DFT results

Zn2SiSe4 (I-42d) by GGA-PBEsol => E_form -0.44 eV atom⁻¹
monoclinic Na2Sb2SeS3 (Pm, monoclinic) by GGA-PBEsol => E_form -0.67 eV atom⁻¹
orthorhombic Cd2MgIr4Si (Amm2, orthorhombic) by MACE-MPA-0 (machine-learned potential) (remark: doubtful: it relaxed to a cell whose proportions differ from the given one's by over 8%) => E_form -0.11 eV atom⁻¹
SiSn (Pnnm) by PBEsol+SOC (remark: doubtful: it includes the strain energy of another functional's geometry) => E_form 0.12 eV atom⁻¹
Ti3GaN (P4/mbm) by r²SCAN => E_form -1.11 eV atom⁻¹
monoclinic Pb6SSe5 (C2/m, monoclinic) by HSE => E_form -0.60 eV atom⁻¹
hexagonal AuTi4C2Sb (P-6m2, hexagonal) by HSE (remark: doubtful: it includes the strain energy of another functional's geometry) => E_form -0.76 eV atom⁻¹
tetragonal HgGeSb2 (I-42d, tetragonal) by BEEF-vdW => E_form 0.14 eV atom⁻¹
orthorhombic Al4Ga2Ba (Cmmm, orthorhombic) by GGA-PBEsol => E_form -0.25 eV atom⁻¹
ScAl2Si2 (P-3m1) by HSE (remark: doubtful: it includes the strain energy of another functional's geometry) => E_form -0.33 eV atom⁻¹
orthorhombic Ni4Mo5TaRu6 (Fmm2, orthorhombic) by MACE-MPA-0 (machine-learned potential) => E_form 0.06 eV atom⁻¹
tetragonal MgRbCsI4 (I4mm, tetragonal) by r2SCAN+rVV10 => E_form -1.73 eV atom⁻¹
triclinic SnGeSi2O8 (P1, triclinic) by MACE-MPA-0+D3(BJ) (machine-learned potential) => E_form -2.30 eV atom⁻¹
monoclinic Ni3Cu2Ag4 (Cm, monoclinic) by r2SCAN-L (remark: doubtful: it includes the strain energy of another functional's geometry) => E_form 0.14 eV atom⁻¹
Ni10As2Te3Se (Amm2) by r2SCAN+D3(BJ) => E_form -0.23 eV atom⁻¹
orthorhombic In2ZnPdIr2Ti3 (Amm2, orthorhombic) by GGA-PBEsol => E_form -0.55 eV atom⁻¹
orthorhombic Al3GaFe4 (Pmmm, orthorhombic) by DFT-LDA (remark: doubtful: it includes the strain energy of another functional's geometry) => E_form -0.35 eV atom⁻¹
triclinic BaAsP2 (P-1, triclinic) by rVV10 (remark: doubtful: it includes the strain energy of another functional's geometry) => E_form -0.67 eV atom⁻¹
double perovskite CoCa2TeO6 by GGA-PBEsol => E_form -1.93 eV atom⁻¹
monazite-type CrLaO4 by vdW-DF2 (remark: doubtful: it includes the strain energy of another functional's geometry) => E_form -2.99 eV atom⁻¹
monoclinic LaAsP (P21/c, monoclinic) by HSE (remark: doubtful: it includes the strain energy of another functional's geometry) => E_form -1.22 eV atom⁻¹
CdO (Pm-3n) by BLYP => E_form -1.14 eV atom⁻¹; vs measured: CdO (monteponite, Fm-3m): formation enthalpy -258.2 kJ/mol, or -1.338 eV/atom
trigonal Ni7Co2 (P-31m, trigonal) by GGA-PBEsol => E_form 0.00 eV atom⁻¹
trigonal Ag2IrY3 (P-3m1, trigonal) by PET-OMat-S (machine-learned potential) => E_form -0.54 eV atom⁻¹
Zn4STeSe2 (Pm) by GGA-PBEsol => E_form -0.60 eV atom⁻¹
hexagonal Zn5MgSe6 (P-62m, hexagonal) by GGA-PBEsol => E_form -0.59 eV atom⁻¹
ZrSnSe4 (P21/m) by optB86b-vdW (remark: doubtful: it includes the strain energy of another functional's geometry) => E_form -0.82 eV atom⁻¹
NbVSb4 (Cm) by vdW-DF2 (remark: doubtful: it includes the strain energy of another functional's geometry) => E_form 0.25 eV atom⁻¹
orthorhombic WTiHf4 (Amm2, orthorhombic) by r²SCAN => E_form 0.11 eV atom⁻¹
BaAg2Al2 (P4/nmm) by PET-OMat-S (machine-learned potential) => E_form -0.21 eV atom⁻¹
pyrochlore Ir2In2O7 by GGA-PBEsol => E_form -1.20 eV atom⁻¹
Fe13Co2Ir (P4/mmm) by r2SCAN+rVV10 => E_form -0.11 eV atom⁻¹